RPBE//rev-vdW-DF2 predicts that the reaction COH* → OH* + C* on Rh(111) (remark: not checked against measurements) has a reaction energy E_rxn, non-interacting separate adsorbates of 0.81 eV.

rev-vdW-DF2 predicts that an ordered monolayer of the carboxylic acid C7HF5O2 (R-COOH → RCOO* + ½ H2, R = pentafluorophenyl) on bare Cu(111) substrate (3.04 molecules per nm², 1 per cell) has an average number of bonds between adsorbate and surface, Nb of 2 per molecule and an average distance from the adsorbate's O to the surface Cu atoms it is bonded to of 2.04 Å.

r2SCAN-D4//ωB97X-D3(BJ) predicts that the gas-phase dissociation TeH(tBu) → Te(tBu) + H (remark: not checked against measurements) has a bond dissociation energy D_0 of 2.69 eV.

r²SCAN gives an O atom (bonded to 2 Ga and 1 Zn; to 3 Ga and 1 Zn without the defect; 2.82 Å from the defect) at interstitial H (charge -1; as a hydroxyl; nearest metals Zn at 2.4 Å, Ga at 2.4 Å, Ga at 2.9 Å, Ga at 3.1 Å and Ga at 3.6 Å) in amorphous Ga-Zn-O with Ga:Zn = 5:1 (remark: not checked against measurements; a learned potential made the glass; metals trap two of the electrons, and in HSE06 such forms are almost never as stable as charge +1; includes a lasting rearrangement of the glass; without the cell's charged background, about 0.2 eV higher per unit of positive charge; with the core hole its sign may differ) an O 1s XPS binding energy shift (initial-state approximation) referenced to the mean of all O sites in the defect-free film of -0.93 eV and an initial-state O 1s core-level binding energy shift relative to the same atom in the defect-free structure of -1.21 eV.